Calculated properties

Er(SeO3)Cl (Pnma), (001) surface, ending in OCl over Se by r²SCAN => surface energy γ 0.8 J/m2
(100)-oriented tetragonal Nb₄FeP surface (P4/mcc, tetragonal), top layer a half layer of P, then Nb by r²SCAN => surface energy γ 2.1 J/m2
(111)-oriented cubic V₇Ge surface (Pm3̄, cubic), top layer a half layer of V, then 3 V by r²SCAN => surface energy γ 2.7 J/m2
scheelite-type CaMoO4 (I41/a), (112) surface, ending in O over O by r²SCAN => surface energy γ 0.6 J/m2